Calculated properties

Formula	System	Theory	Remark	Result
O in place of one Si atom 4.4 Å below the Si-terminated tetragonal WSi2(112) surface	O relaxes off the site	rev-vdW-DF2	this method missed its lab check on pure metals	energy to replace one silicon atom with oxygen, using gaseous H<sub>2</sub>O minus H<sub>2</sub> as the source and solid silicon as the sink 3.31 eV
baddeleyite-type hafnium dioxide	Pd replacing Hf, charge-state-specific ground-state geometry	hybrid DFT (HSE06)	not checked against measurements	acceptor level (0/-) above E<sub>v</sub> 2.31 eV; d(E<sub>T</sub> − E<sub>V</sub>)/dp, 0/-1 level 29 meV/GPa; pressure coefficient of E<sub>C</sub> − ε(0/-1) -29 meV/GPa
SiF adlayer on the Si-terminated TaSi<sub>2</sub>(10-12) surface	1.53 nm² surface supercell	rev-vdW-DF2	not checked against measurements; the surface itself rearranges	adlayer formation energy per adsorbate at 11.8 nm⁻², from HF(g), SiH<sub>4</sub>(g) and H<sub>2</sub>(g) -1.28 eV; adlayer formation energy per adsorbate at 13.1 nm⁻², from HF(g), SiH<sub>4</sub>(g) and H<sub>2</sub>(g) -1.17 eV
gas-phase dissociation ClO2F⁺ (in loosely held pieces) → ClO2 + F⁺	-	ωB97M-V//ωB97X-D3(BJ)	not checked against measurements	energy of dissociation at 0 K 7.02 eV